When interstitial H in zinc-blende GaAs in F-43m (charge +1, C3v symmetry) is calculated with PBEsol at r2SCAN's lattice, the d(H–As) at the defect (64-atom host supercell, 1 k-point) is 1.559 Å.